First-principles data

When the reaction Cl* + H* → HCl(g) (recombinative desorption) at the two atoms of one dimer (Si-Cl and Si-H) on otherwise clean Ge(001)-(2×1) with all first-layer atoms being Si (periodic surface cell, 2.56 nm²) is calculated with rev-vdW-DF2//r²SCAN+rVV10 (remark: not checked against measurements), the energy change of reaction, final state = separated products is 2.62 eV, the reaction energy to the adsorbed products, before desorption is 2.45 eV and the desorption energy of the gas-phase product is 0.16 eV.